{"formula": "CuNb2Sb3", "sg": "P-4m2", "xc": "HSE12+SOC", "calculated band gap E_g [eV]": 0.00}
{"formula": "MgSiBi2", "sg": "P4/mmm, no. 123", "xc": "rSCAN", "calculated band gap E_g [eV]": 0.00}
{"formula": "BaAg2AlTe4", "sg": "I-42m, no. 121", "case": "at the lattice parameters of BaAg2AlSe4", "xc": "vdW-DF-cx", "calculated band gap E_g [eV]": 0.00}
{"formula": "Ga2Si2O7", "sg": "C2/m, no. 12", "xc": "evGW0@r²SCAN", "calculated band gap E_g [eV]": 6.77}
{"formula": "LaVSe4", "sg": "I4_1/a, no. 88", "xc": "evGW@r²SCAN", "calculated band gap E_g [eV]": 1.87}
{"formula": "Ca2VO4", "sg": "I4/mmm, no. 139", "xc": "optB86b-vdW", "calculated band gap E_g [eV]": 0.00}
{"formula": "MnNiGe", "sg": "P63/mmc", "xc": "HSE06 hybrid DFT", "calculated band gap E_g [eV]": 0.00}
{"formula": "MgHg2S3", "sg": "Cc, no. 9", "case": "+2.4% [010] uniaxial strain", "xc": "CAM-B3LYP", "calculated band gap E_g [eV]": 4.12}
{"formula": "Cs8SeSTe2", "sg": "P2/m, no. 10", "case": "at the lattice parameters of Rb8SeSTe2", "xc": "HSE06 hybrid DFT", "calculated band gap E_g [eV]": 2.82}
{"formula": "CuZrP2", "sg": "P4/nmm, no. 129", "case": "at a pressure of 6 GPa", "xc": "MN12-SX", "calculated band gap E_g [eV]": 0.00}
{"formula": "Sr2CaMgCu4As4", "sg": "C2/m, no. 12", "case": "at the lattice parameters of Sr2CaMgCu4P4", "xc": "BEEF-vdW", "calculated band gap E_g [eV]": 0.00}
{"formula": "CH6F6N3As", "sg": "R-3m", "case": "at 4.5 GPa", "xc": "DFT (PBEsol)", "calculated band gap E_g [eV]": 2.96}
{"formula": "In3Ga2AsSb4", "sg": "Imm2, no. 44", "xc": "HSE06 hybrid DFT", "calculated band gap E_g [eV]": 0.19}
{"formula": "Ag2CdGeSeTe3", "sg": "Ama2, no. 40", "xc": "HSE06 hybrid DFT", "calculated band gap E_g [eV]": 0.47}
{"formula": "Cd8SSe2Te5", "sg": "Pmm2, no. 25", "xc": "HSE06 hybrid DFT", "calculated band gap E_g [eV]": 1.19}
{"formula": "PdPt3Si4", "sg": "Pm, no. 6", "xc": "r2SCAN meta-GGA", "calculated band gap E_g [eV]": 0.00}
{"formula": "Cs2HfBr5I", "sg": "I4mm", "case": "+2% biaxial strain in the (110) plane, other dimensions held", "xc": "HSE06 hybrid DFT", "calculated band gap E_g [eV]": 3.92}
{"formula": "C4H10N4S2", "sg": "P21/c", "xc": "vdW-DF-cx", "calculated band gap E_g [eV]": 3.44}
{"formula": "Cd3BeS2Te2", "sg": "Pm, no. 6", "case": "under biaxial strain of +0.75% in the (001) plane", "xc": "HSE06 hybrid DFT", "calculated band gap E_g [eV]": 1.29}
{"formula": "Ni2CuS6", "sg": "C2/m, no. 12", "xc": "PBEsol+DMFT", "calculated band gap E_g [eV]": 0.00}
{"formula": "WC-type zirconium monotelluride", "case": "+3% [1-100] uniaxial strain", "xc": "HSE06 hybrid DFT", "calculated band gap E_g [eV]": 0.00}
{"formula": "BaIrGeO6", "sg": "P312, no. 149", "case": "under biaxial strain of +2% in the (0001) plane", "xc": "LDA+SOC", "calculated band gap E_g [eV]": 0.00}
{"formula": "GaB3N2P2", "case": "2D sheet", "xc": "HSE06 hybrid DFT", "calculated band gap E_g [eV]": 2.58}
{"formula": "chlorine", "sg": "Cmce, no. 64", "case": "+0.75% [100] uniaxial strain", "xc": "HSE06+D3", "calculated band gap E_g [eV]": 4.39}
{"formula": "HfNbGaC", "sg": "P-6m2", "xc": "HSE06 hybrid DFT", "calculated band gap E_g [eV]": 0.00}
{"formula": "Hf3Ni3Ge2Si", "sg": "P-62m", "xc": "BEEF-vdW", "calculated band gap E_g [eV]": 0.00}
{"formula": "yttrium heptatantalate", "sg": "P-6c2, no. 188", "case": "under biaxial strain of +0.5% in the (0001) plane", "xc": "HSE06 hybrid DFT", "calculated band gap E_g [eV]": 4.82}
{"formula": "Ruddlesden-Popper Ba2ZrO4", "case": "+2% [001] uniaxial strain", "xc": "HSE06 hybrid DFT", "calculated band gap E_g [eV]": 4.72}
{"formula": "Cu2HgSnS3Se", "sg": "Cm, no. 8", "xc": "r²SCAN0", "calculated band gap E_g [eV]": 1.39}
{"formula": "Tl2H4AsPO8", "sg": "C2, no. 5", "xc": "mBJ", "calculated band gap E_g [eV]": 5.69}
{"formula": "PbCd4Se5", "sg": "Imm2, no. 44", "case": "-4.5% strain along [001], no Poisson relaxation", "xc": "r2SCAN meta-GGA", "calculated band gap E_g [eV]": 1.66}
{"formula": "chalcopyrite ZnSnAs2", "sg": "I-42d", "xc": "r²SCAN50", "calculated band gap E_g [eV]": 2.71, "expt.": "band gap 0.73 eV"}